Crystal  Symmetry  System  Theory  Remark  Specific surface energy [J m-2]  experiment
AgO4I  I41/a  (001) surface, 11.7 Å film  PBEsol  -  0.2  -
VMoN2  P63/mmc  (10-10) surface, 9.7 Å film  LDA  doubtful: it includes the strain energy of another functional's geometry  3.1  -
Co2GeSi  C2/m  (100) surface, 5.8 Å film  r2SCAN  doubtful: it includes the strain energy of another functional's geometry  1.9  -
hexagonal HfTaN2 (11-20)  P-6m2  slab thickness = 4.6 Å  PBE  -  2.3  -
trigonal CGeSi6 (11-20)  P3m1  slab thickness = 9.2 Å  PET-MAD-S 1.6 (machine-learned potential)  -  0.9  -
monoclinic NaOH  P21/m  (010) surface, 5.1 Å film  PBE+D3  doubtful: it includes the strain energy of another functional's geometry  0.7  -
rock-salt ZrC  Fm-3m  (110) surface, 6.6 Å film  PBE  doubtful: it includes the strain energy of another functional's geometry  3.2  ZrC (Fm-3m): mean surface energy 0.9 J/m²
monoclinic Sc4InN5 (1 0 0)  C2/m  slab thickness = 9.2 Å  LDA  doubtful: it includes the strain energy of another functional's geometry  3.5  -
FeAl  Pm-3m  (110) surface, 8.0 Å film  PBEsol  -  2.2  -
cubic InN (1 1 0)  F-43m  slab thickness = 5.3 Å  LDA  doubtful: it includes the strain energy of another functional's geometry  1.6  -
rhombohedral HfTaC2 (11-20)  R-3m  slab thickness = 4.8 Å  r2SCAN  -  3.9  -
orthorhombic RuPtAuCu (1 1 0)  Pmm2  slab thickness = 6.7 Å  PET-OMat-S (machine-learned potential)  -  1.4  -
tetragonal Co2HfSi2 (1 0 0)  I4/mmm  slab thickness = 7.4 Å  PBE  doubtful: it includes the strain energy of another functional's geometry  2.6  -
Cu (1 1 0)  -  slab thickness = 8.8 Å  EAM (force field)  -  1.5  Cu (fcc, Fm-3m): mean surface energy 1.75 J/m²
Pb5Se3Te2  C2/m  (100) surface, 19.1 Å film  LDA  doubtful: it includes the strain energy of another functional's geometry  0.5  -
tetragonal Ti2PtZn (1 1 0)  P4mm  slab thickness = 6.8 Å  PBE  -  1.6  -
monoclinic Co3NiSi2 (0 1 0)  P21/m  slab thickness = 5.5 Å  r²SCAN+rVV10  doubtful: it includes the strain energy of another functional's geometry  2.8  -
LiCuCl2  P3m1  (11-20) surface, 7.8 Å film  PBE  -  0.1  -
tetragonal LiZnPS4 (1 0 0)  I-4  slab thickness = 11.4 Å  PBE  doubtful: it includes the strain energy of another functional's geometry  0.3  -
ZnTe  F-43m  (110) surface, 10.7 Å film  PET-OMAD-S (machine-learned potential)  -  0.3  surface energy 0.56 J/m² ((110) face, fracture energy, fracture experiments)
orthorhombic CrB4 (0 1 0)  Pnnm  slab thickness = 5.4 Å  PBEsol  -  4.5  -
face-centered cubic Ti (1 1 0)  -  slab thickness = 8.6 Å  PBE  doubtful: it includes the strain energy of another functional's geometry  1.9  Ti (phase not stated): mean surface energy 1.69 J/m² (solid-vapor, at the melting point)
α-quartz SiO2 (0001)  P3121  slab thickness = 9.2 Å  PBE  -  2.2  SiO2 (quartz, P3121): mean surface energy 0.78 J/m² (powder)
tetragonal CaPbB4C4 (1 0 0)  I422  slab thickness = 10.8 Å  PBE  -  1.9  -
orthorhombic LaRhO3 (0 0 1)  Pnma  slab thickness = 10.9 Å  r2SCAN  -  1.5  -
tetragonal CuInTe2 (1 1 0)  I-42d  slab thickness = 4.4 Å  LDA  -  0.5  -
β-SrSi2 (1 1 0)  I41/amd  slab thickness = 4.7 Å  PBE+D3  doubtful: it includes the strain energy of another functional's geometry  0.8  -
NiCuAl2  P4/mmm  (110) surface, 4.1 Å film  PBEsol  -  1.5  -
Al4GeO8  C2/m  (001) surface, 22.7 Å film  PBEsol  -  1.7  -
monoclinic Al4PAs2Sb (0 1 0)  Cm  slab thickness = 10.2 Å  LDA  doubtful: it includes the strain energy of another functional's geometry  0.8  -
rhombohedral MgZnTe2 (11-20)  R3m  slab thickness = 6.6 Å  PW91  doubtful: it includes the strain energy of another functional's geometry  0.3  -
PbGeSSe  Pmn21  (100) surface, 8.0 Å film  PBE  doubtful: it includes the strain energy of another functional's geometry  0.2  -